First-principles data

| Formula | Symmetry | Case | Theory | Remark | Result |
|---|---|---|---|---|---|
| rhombohedral Pb2HfTiO6 | R3m, #160 | - | DFT-PBEsol | - | heat of formation -2.53 eV per atom |
| tetragonal Ta2WRu9 | P4/mmm, #123 | - | WC | - | average DOS within approximately ±0.4 eV of the Fermi level 1.011 states/eV per atom |
| monoclinic MgCd2CoO4 | Cm, #8 | -3% uniaxial strain along [001] | DFT-PBEsol | - | average DOS within approximately ±0.4 eV of the Fermi level 0.328 states/eV per atom; maximum local spin moment 2.212 μB; ΔE vs. the undeformed cell 3.028 meV atom⁻¹; axial stress under uniaxial loading (tensile positive) -2.158 GPa |
| trigonal AgAuCuBi | P3m1, #156 | on the lattice of AgAuCuSn | DFT-PBEsol | doubtful | average band velocity magnitude at EF 9.897 10⁵ m/s |
| GeBiInTe4 | - | two-dimensional crystal | HSEsol | - | calculated energy gap 0.28 eV |
| rhombohedral Ge2BiSbS5 | R3m, #160 | - | vdW-DF-cx | - | volume per atom 23.4 Å³/atom |
| tetragonal ZnSn3O4 | I4mm, #107 | +2% uniaxial strain along [001] | PBE+U+D3(BJ)-ATM | - | CBM effective mass 0.37 m_0 |
| monoclinic HfMnPb2Si2 | C2/m, #12 | on the lattice of NbMnPb2Si2 | DFT-PBEsol | - | total magnetic moment per atom 0.53 Bohr magnetons per atom |
| orthorhombic molybdenum tetraboride | Immm, #71 | +1% biaxial strain in the (001) plane | DFT-PBEsol | - | longest B bond length in the first coordination shell 1.943 Å; ε⊥ (normal to the (001) plane) -0.194 % |
| tetragonal LaSi2NbO8 | I-4m2, #119 | on the lattice of YSi2NbO8 | DFT-PBE | doubtful | hole effective mass (harmonic mean over directions) 1.144 m_0 |
| orthorhombic Fe3Co2Ni | Cmmm, #65 | -0.75% biaxial strain in the (010) plane | DFT-PBE | - | longest Co bond length in the first coordination shell 2.982 Å; ε⊥ (normal to the (010) plane) 0.680 % |
| corundum-type indium oxide | - | +2% biaxial strain in the (0001) plane, other dimensions held | PET-OMAD-S (machine-learned potential) | - | ΔE vs. the undeformed cell 12.59 meV atom⁻¹; average in-plane stress (σxx + σyy)/2 (tensile > 0) 7.495 GPa |
| Ba2SrSn3O9 | Pm | on the lattice of Ba2SrTi3O9 | HSEsol | - | calculated energy gap 3.29 eV |
| trigonal ordered Ga0.75Al0.25As | P3m1, #156 | +1.5% uniaxial strain along [0001], other dimensions held | DFT-PBEsol | - | ΔE vs. the undeformed cell 2.352 meV atom⁻¹; axial stress under uniaxial loading (tensile positive) 2.185 GPa |
| tetragonal CaMnAsBi | I4/mmm, #139 | +3% biaxial strain in the (001) plane | DFT-PBE | - | maximum local spin moment 3.605 μB; ΔE vs. the undeformed cell 14.62 meV atom⁻¹; average in-plane stress (σxx + σyy)/2 (tensile > 0) 3.099 GPa |
| AgIn | Fd-3m | - | PET-OMat-S (machine-learned potential) | - | heat of formation 0.07 eV per atom |